Simulation summary

At the r2SCAN meta-GGA level, Ta3VFe4P4 (Pm) shows a mean bond length at the V site for 15-fold coordination of 2.759 angstrom and a mean bond length at the Ta site for 15-fold coordination of 2.786 angstrom.